cubic PbSe(110)/orthorhombic GdAlO$_{3}$(100), fit 2 by r2SCAN+rVV10 → work of separation per unit area 0.677 J m-2, minimum atom–atom distance between film and substrate 2.45 Å, interfacial dipole shift 0.0179 eV
P63mc CuI(10-10) on P63/mmc MoTe2(0001) by r2SCAN+rVV10 → work of separation per unit area 0.178 J m-2, minimum atom–atom distance between film and substrate 2.58 Å, interfacial dipole shift 0.294 eV
antifluorite Rh$_{2}$P(110)/orthorhombic LaOS(201) by r2SCAN+rVV10 (remark: this method failed a lab check: work of separation) → work of separation per unit area 1.22 J m-2
cubic TiW(100) [bcc (100)]/orthorhombic TiSi(001), fit 4 by r2SCAN+rVV10 → work of separation per unit area 4.03 J m-2, minimum atom–atom distance between film and substrate 2.43 Å, contact potential across the interface -0.0498 eV
hexagonal Pd$_{2}$Si(11$\bar{2}$1)/cubic TmMg(110) by r2SCAN+rVV10 → work of separation per unit area 3.00 J m-2, minimum atom–atom distance between film and substrate 2.60 Å, contact potential across the interface 1.25 eV
α-Al(110)/orthorhombic ScAlN$_{2}$(110) [wurtzite (10-10)] by r2SCAN+rVV10 (remark: this method failed a lab check: work of separation) → work of separation per unit area 2.06 J m-2
orthorhombic Ba$_{2}$ZnAs$_{2}$(110)/rhombohedral NaHF$_{2}$(01$\bar{1}$2) by r2SCAN+rVV10 → work of separation per unit area 0.317 J m-2, minimum atom–atom distance between film and substrate 2.86 Å, interfacial dipole shift 0.0811 eV
I4/mmm Pt2Si(112) on Cmcm ZrSi2(021) by r2SCAN+rVV10 → work of separation per unit area 2.91 J m-2, minimum atom–atom distance between film and substrate 2.34 Å, contact potential across the interface 0.453 eV